{"compound": "Pt₇Cu", "space_group": "Fm3̄m", "method": "LAK", "remark": "not checked against measurements", "combined area of the spin-up and spin-down Fermi surfaces [Å⁻²]": 59.7, "mean Fermi velocity vF [×10⁵ m/s]": 5.63, "N(EF) [states/(eV atom)]": 1.23}